{"formula": "rearranged form of amorphous SiO2 with F", "case": "recoil ejection of O from the surface, kick along the outward normal to the O atom, which has 2 O-Si bonds to the surface and lies 0.80 Å below the highest atom, 1.45 nm² cell at 0 K", "xc": "PBEsol on r2SCAN geometries", "remark": "not checked against measurements; a learned potential made the glass", "vertical dissociation energy for removing a neutral oxygen atom at fixed geometry [eV]": 9.62}